Computed values

1. GdAg$_{12}$Cd$_5$InSn$_5$Te$_{12}$Se$_{12}$ (C2): r²SCAN+rVV10 (remark: the magnetic order is undecided) largest site-resolved magnetic moment 6.98 Bohr magnetons, magnetization 0.06 T, energy of the lowest non-ferromagnetic order relative to the ferromagnetic state 0.0 meV per magnetic atom
2. K$_7$La$_5$H$_2$O$_{10}$ (C2/m): HSE calculated minimum direct band gap 3.97 eV, calculated band gap with SOC 3.97 eV
3. Zr$_2$SiAsSe$_2$ (P2$_1$/m): r²SCAN modulus of elasticity in shear 56 GPa, E-modulus 141 GPa
4. LiLaCdTeO$_6$ (Pc): HSEsol calculated electronic band gap 4.47 eV
5. WNiPt (C2/c): r²SCAN total magnetic moment per atom 0.00 Bohr magnetons per atom
6. Ca$_3$MgSnTe$_5$ (R3m): r²SCAN mass per unit volume 4.78 g/cm³, energy relative to competing phases 35 meV/atom, E$_{coh}$ 3.64 eV atom⁻¹
7. Cd2Zn2Ti9N8 (P-3m1): r²SCAN total magnetic moment per atom 0.00 Bohr magnetons per atom
8. KNaTlGaF$_6$ (110) surface (P4$_2$/mmc): r²SCAN specific surface energy 0.46 J/m2
9. triclinic GdAg₈Hg₁₅ZnB₇Se₃₂ (P1, #1): r²SCAN+rVV10 mass per unit volume 7.31 g/cm³, energy relative to competing phases 67 meV/atom, E$_{coh}$ 2.95 eV atom⁻¹
10. AcSn3 (I4/mmm), (001) surface: r²SCAN specific surface energy 0.51 J/m2
11. Sc$_2$GeS$_4$ (Pnma): r²SCAN volume 21.2 Å³ per atom
12. Ca10AgO2(PO4)6 (P-3): r²SCAN modulus of elasticity in shear 45 GPa, E-modulus 115 GPa
13. CuSb$_2$ (Pnnm): r²SCAN total magnetic moment per atom 0.00 Bohr magnetons per atom
14. CdZnP$_4$ (Pc): r²SCAN mass per unit volume 3.90 g/cm³, energy relative to competing phases 18 meV/atom, E$_{coh}$ 2.93 eV atom⁻¹
15. NaCaSb (F-43m): r²SCAN total magnetic moment per atom 0.00 Bohr magnetons per atom
16. Na$_3$YI$_2$Br$_4$ (P2$_1$/c): r²SCAN volume 32.4 Å³ per atom